DFT results

| formula | symmetry | case | functional | remark | mean electron mass [electron masses] |
|---|---|---|---|---|---|
| C₆H₂B₂Cl₂O₄ | P-1 | - | r2SCAN+D3(BJ)-ATM | doubtful | 2.54 |
| Al₄B₃P₇ | Imm2 | on the lattice of Al4B3As7 | TASK | doubtful | 0.34 |
| C18H4I4N4S4 | P-1 | at 2 GPa | HSEsol | doubtful | 1.19 |
| Mg2CdZnS4 | P3m1 | +1.2% biaxial strain in the (0001) plane | DFT-r2SCAN | - | 0.24 |
| CSe2 | Cmce | at 3 GPa | DFT-r2SCAN | - | 0.72 |
| BScN₂ | P-3m1 | - | rev-vdW-DF2 | doubtful: the gap is so narrow that the bands may be inverted | 0.69 |
| PbTiGe₂O₇ | C2 | on the lattice of CaTiGe2O7 | DFT-r2SCAN | doubtful | 3.59 |
| In4GeP2Te | I-42m | - | DFT-r2SCAN | - | 0.03 |